α-cristobalite SiO2(101) surface with 4.9 single silanol groups/nm², reaction Si-O-H* + GaMe3 → Si-O-GaMe2* + CH4 (next cycle's ligand exchange; following O-H* + SiCl4 → O-SiCl3* + HCl and then O-SiCl3* + H2O → O-SiCl2(OH)* + HCl and then O-SiCl2(OH)* + H2O → O-SiCl(OH)2* + HCl and then O-SiCl(OH)2* + H2O → O-Si(OH)3* + HCl; the grafted Si is bonded to one O of the surface), 1.63 nm² cell; HSE06-D3(BJ)//r2SCAN+rVV10 with a ωB97M-V cluster correction (remark: r2SCAN+rVV10 missed its lab check on barriers); activation energy from the adsorbed state: 0.92 eV; relative energy of the TS (separated reactants = 0): 0.05 eV; reverse barrier from the adsorbed products: 1.65 eV; effective activation barrier E_eff (maximum height of any state above any preceding state, desorption included): 0.92 eV